First-principles data

At the r²SCAN level, La2Cu2Ag (P4/mbm) shows a calculated bandgap of 0.00 eV. At the HSE level, K2LaYTe4 (P2/m) shows a calculated bandgap of 2.05 eV.